Calculated properties

At the PET-OMat-S (machine-learned potential) level, TaPt6Pb [Amm2] shows a Voigt–Reuss–Hill shear modulus of 47.91 GPa, a VRH Young's modulus of 132.2 GPa, a largest normal-mode wavenumber at the simulation cell's Brillouin-zone center of 169.7 cm⁻¹, a configurational energy (P4/mmm ordering taken as zero) of 18.90 meV per atom, a Poisson's ratio (Voigt–Reuss–Hill average) of 0.380 and a polycrystalline P-wave velocity of 3.588 km s⁻¹.
According to PET-OMat-S (machine-learned potential), RbVS2O8 [C2/m] has a Voigt–Reuss–Hill shear modulus of 19.49 GPa, a VRH Young's modulus of 48.69 GPa, a Poisson's ratio (Voigt–Reuss–Hill average) of 0.249, a polycrystalline P-wave velocity of 4.458 km s⁻¹, a speed of sound (shear waves, polycrystal) of 2.576 km s⁻¹ and a Debye temperature from elastic constants of 341.6 K.
At the GGA-PBEsol level, PbB2SnO6 [R-3] shows a Voigt–Reuss–Hill shear modulus of 47.84 GPa, a VRH Young's modulus of 126.5 GPa, an elastic tensor component C11 of 246.2 GPa, an elastic tensor component C12 of 94.53 GPa and an elastic tensor component C13 of 87.29 GPa.
At the MACE-MPA-0 (machine-learned potential) level, Zr3TiSb4 [P-6m2] (P-6m2 order with 50% unlike pairs) shows a Voigt–Reuss–Hill shear modulus of 50.58 GPa, a VRH Young's modulus of 128.6 GPa, a largest normal-mode wavenumber at the simulation cell's Brillouin-zone center of 213.7 cm⁻¹, a configurational energy (P3m1 ordering taken as zero) of -0.090 meV per atom, a Poisson's ratio (Voigt–Reuss–Hill average) of 0.271 and a polycrystalline P-wave velocity of 4.780 km s⁻¹.